Compound & Case & Theory & Remark & Result \\
\hline
regular Si atom (as a self-trapping site) near the interface of HfO2/SiO2 on Si(001) (model 2) & 1.9 Å into the amorphous SiO2 from interface 1, the upper (001) face of Si against SiO2, at a site bonded to 4 O, Fermi level at the VBM of Si & HSE & one site in one model; not checked against measurements & formation energy of the 0 charge state from the as-built neutral site 0.00 eV \\
regular Hf atom (as a self-trapping site) near the interface of HfO2/SiO2 on Si0.75Ge0.25(001) strained to Si & 2.8 Å into the amorphous HfO2 from interface 3, the second interface of SiO2 with HfO2, at a site bonded to 5 O, Fermi level at the VBM of Si0.75Ge0.25 & HSE & one site in one model; not checked against measurements & formation energy of the 0 charge state from the as-built neutral site 0.00 eV \\
normal Ge-Ge bond in the near-interface region of GeO2 on (001)-oriented Ge (model 2) & 0.3 Å into the Ge from interface 1, at a site bonded to 3 Ge + 1 O, Fermi level at the VBM of Ge & HISS & one site in one model; not checked against measurements & formation energy of the +2 charge state from the as-built neutral site 1.80 eV; formation energy of the 0 charge state from the as-built neutral site 0.00 eV \\
regular Al atom (as a self-trapping site) near the interface of amorphous Al2O3 on amorphous InGaZn4O7 & 2.2 Å into the amorphous Al2O3 from interface 2, at a site bonded to 4 O, Fermi level at the VBM of amorphous InGaZn4O7 & r²SCAN & one site in one model; not checked against measurements & formation energy of the 0 charge state from the as-built neutral site 0.00 eV \\